Formula	Symmetry	System	Method	Remark	Result
palladium adatom on rhodium (110)	-	-	PBEsol	-	exchange-reaction energy with a surface atom 0.418 eV
ordered Mg0.5Zn0.5Se	P-4m2	Bi replacing Mg (Bi(Mg)), ordered compound, μi set to the pure elements	HSE06	a lower state may be missing; not checked against measurements	midgap formation energy 3.29 eV; energetically most favorable charge state, Fermi level halfway between VBM and CBM 1 e; defect formation energy at the valence band maximum (q = +1) 1.81 eV; defect formation energy at the valence band maximum (q = 0) 4.13 eV; defect formation energy at the valence band maximum (q = -1) 6.97 eV
reaction Ru(acac)2(CO)2* → Ru(acac)2(CO)* + CO* on Ru/Si-terminated CsCl-type RuSi(110)	-	acac: acetylacetonate	harmonic transition-state theory on r²SCAN+rVV10//rev-vdW-DF2	the same calculation in rev-vdW-DF2 missed its lab check on barriers	log10 of the forward rate constant in s⁻¹ at 300 °C 11.0; log10 of the forward rate constant in s⁻¹ at 400 °C 11.4
isolated Ta adatom at a close-packed step edge of Ni(100)	-	-	RPBE	the adatom is metastable, as it's lower once it enters or rearranges the surface	distance to the nearest Ni atom at the step's foot 2.36 Å; qB at the foot of the step 0.93 e; Hirshfeld spin moment, absolute value, at the step's foot 0.28 μB
orthorhombic Hf0.5Zr0.5O2(100) on amorphous SiO2	-	Zr atom (bonded to 6 O at 2.03 to 2.29 Å and 1 H at 2.15 Å; bonded to the added H; 1.1 Å into the orthorhombic Hf0.5Zr0.5O2 from the interface) at interstitial H (charge -1; 0.4 Å into the amorphous SiO2 from the interface) in a stack	r²SCAN ΔSCF on HSE06 geometries	atoms' shifts narrowly missed their lab check; one small model of the interface; the alloy is an ordered stand-in	zirconium 3d binding-energy shift relative to the mean line inside defect-free orthorhombic Hf0.5Zr0.5O2 -0.24 eV
bond-breaking attack by aqueous F⁻, with NH4⁺ present, on the Si–C bond of the low-k SiOCH model cluster Si(OH)F2–CH3	-	3 more waters included explicitly, 1 mol dm⁻³ etchant with its components already associated, proceeds associatively	PBE0-D3(BJ)/SMD//B3LYP-D4	this method missed its lab check; the change with temperature is unreliable	log10 of the per-bond transition state theory rate in s⁻¹ at 80 °C with 1 M preformed etchant complex -11.4
Pt(111) (clean surface)	-	Si atom (in SiH; bonded to H, and to 3 Pt of the surface) of reacted SiH2I2 (split into SiH (on Pt), H (on Pt) and 2 × I (on Pt)), adsorbed at an areal density of 0.94/nm²	r²SCAN+rVV10	other products may be lower	bond distance R(Si–H) 1.49 Å; shortest Si(adsorbate)–Pt(surface) bond length 2.26 Å; longest adsorbate–surface Si–Pt bond 2.29 Å; height above the topmost non-hydrogen atom of the adsorbate-free surface 1.7 Å
AlI3* decomposition to AlI2* + I* over Al/Ir-terminated IrAl(110) with 15.6 atoms/nm² of predeposited iridium	-	A = 1.02 nm²	RPBE//rev-vdW-DF2	the clean surface's value is doubtful	ΔΔE_TS (covered − clean, each vs. gas phase) 0.27 eV
niobium disilicide (NbSi2)	P6_222	Ge replacing Si (Ge(Si))	PBEsol on r²SCAN geometries	not checked against measurements	Ge impurity formation energy, referenced to bulk Ge and bulk Si 0.42 eV
the gas-phase protolysis TaBr3I2 + HI → TaBr2I3 + HBr	-	-	PW6B95-D3(BJ)//ωB97X-D3(BJ)	the same calculation in ωB97M-V missed its lab check on transition metals' reaction enthalpies	reaction enthalpy ΔHr (298 K) 8.3 kJ/mol
amorphous In-Ga oxide (In:Ga = 1:2)	-	O atom (bonded to 3 Ga; 3.95 Å from the defect) at interstitial H (charge +1; as a hydroxyl; nearest metals Ga at 2.4 Å, In at 2.6 Å, In at 2.7 Å, In at 3.0 Å and Ga at 3.1 Å)	LAK on r²SCAN geometries	such values missed their lab check; a learned potential made the glass	electric quadrupole coupling constant C_Q of the O-17 nucleus 4.67 MHz
dititanium nitride (Ti2N)	P4_2/mnm	I interstitial migration	RPBE on rescaled r²SCAN geometries	not checked against measurements; the lowest interstitial has a host atom off its site, which may take a high barrier to reach; in the undisturbed crystal it would dissolve less, bind to vacancies more strongly and perhaps move faster; the small cell strains the interstitial, raising its energy; the small cell strains the saddle, raising its energy; reaching this path from the most stable site may cost more	migration energy for three-dimensional diffusion excluding zero-point energy 1.89 eV; ZPE-corrected 3D migration barrier (ZPE from r2SCAN) 1.88 eV
diamond (carbon)	-	N–N defect pair (N(C)–N(C)), charge +1, spin 1/2, about D3d symmetry, nucleus: C with 4 C at 1.53 to 1.54 Å, 2.92 Å from the atom with the most spin, mean of 6 alike	r²SCAN on HSE06 geometries	in a test radical the isotropic part was over 25% off the all-electron value	isotropic HFCC for ¹³C 0.36 MHz; axial component b of the carbon-13 hyperfine tensor (A∥ = a + 2b) 0.50 MHz
the reaction (Cp)* → cyclo[CCHCHCHCH]* + H* on Al/Ru-terminated RuAl(110)	-	-	rev-vdW-DF2	not checked against measurements	ΔrE for separately adsorbed species 0.02 eV
reaction [Ti(C5H7O2)(OH)3(H2O)] + C5H8O2 ⇌ [TiO(C5H7O2)2(H2O)] + 2 H2O in aqueous solution	-	ligand, in any protonation state: acetylacetonate	r²SCAN-D4/SMD//B3LYP-D4 with 12 explicit outer waters	not checked against measurements, and ωB97M-V/SMD's mean absolute error on binding constants is 2.5 log units	log Keq at 25 °C 5.0
β-trisilicon tetranitride	-	vanadium replacing Si, charge -2, spin 3/2, about Cs symmetry, nucleus: N with 2 Si at 1.66 Å and 1 V at 2.00 Å, 2.0 Å from the atom with the most spin	DD-PBE0 on HSE06 geometries	-	isotropic ¹⁴N hfcc -3.78 MHz; ¹⁴N anisotropic hyperfine constant b (A∥ = a + 2b) -0.06 MHz; ¹⁴N quadrupole coupling constant e²qQ/h 1.40 MHz; N↑ − N↓ in the atom's Voronoi cell 0.054 electrons